Cr4IrV5 in P4/mmm, no. 123 | r2SCAN | plasma frequency: 4.05 eV | rms Fermi velocity: 3.67 ×10⁵ m/s | resistivity times mean free path: 12.7 ×10⁻¹⁶ Ω m² | lowest plasma frequency: 2.94 eV | highest plasma frequency: 4.50 eV | resistivity times mean free path along best axis: 10.4 ×10⁻¹⁶ Ω m²
As2CaNiRu in I-4m2, no. 119 | r2SCAN | plasma frequency: 3.47 eV | rms Fermi velocity: 3.86 ×10⁵ m/s | resistivity times mean free path: 17.5 ×10⁻¹⁶ Ω m² | lowest plasma frequency: 3.02 eV | highest plasma frequency: 3.68 eV | resistivity times mean free path along best axis: 15.4 ×10⁻¹⁶ Ω m²
C3In2Ti5 in R-3m, no. 166 | r2SCAN | plasma frequency: 3.30 eV | rms Fermi velocity: 4.56 ×10⁵ m/s | resistivity times mean free path: 21.6 ×10⁻¹⁶ Ω m² | lowest plasma frequency: 1.31 eV | highest plasma frequency: 3.93 eV | resistivity times mean free path along best axis: 15.3 ×10⁻¹⁶ Ω m²
Sc2HfFe in Pnma | r2SCAN | plasma frequency: 1.58 eV | rms Fermi velocity: 1.67 ×10⁵ m/s | resistivity times mean free path: 36.2 ×10⁻¹⁶ Ω m² | lowest plasma frequency: 1.45 eV | highest plasma frequency: 1.65 eV | resistivity times mean free path along best axis: 31.5 ×10⁻¹⁶ Ω m²